DFT results

Crystal & Symmetry & System & Theory & Remark & γ$_{surf}$ [J/m^2] \\
\hline
Hf$_2$Y & P6/mmm, No. 191 & (30$\bar{3}$1) slab & r2SCAN meta-GGA & - & 1.54 \\
Os$_2$As$_2$TeSe & P2$_1$, No. 4 & (010) slab & r²SCAN+rVV10 & may be polar & 1.52 \\
Ir$_2$NiO$_6$ & P321, No. 150 & (12$\bar{3}$1) slab & r2SCAN meta-GGA & - & 1.78 \\
Nb$_6$O & P4$_2$/mnm, No. 136 & (100) slab & r2SCAN meta-GGA & - & 2.19 \\